First-principles data

With r2SCAN+rVV10, we obtain for a surface Hf atom (bonded to 6 O, and to Cl of the adsorbate; 1.9 Å below the adsorbate-free surface's top heavy atom; one of 2 alike) beside intact adsorbed SnCl4 on hydroxyl-covered monoclinic HfO2(-111) with OH densities of 2.3 nm⁻² (terminal) and 2.3 nm⁻² (bridging) (coverage 0.76 per nm²) (remark: a bond of the surface opens) a Hf-O bond length (min) of 2.01 Å, a maximum Hf–O bond length of 2.26 Å and a substrate–adsorbate bond distance d(Hf–Cl) of 2.92 Å.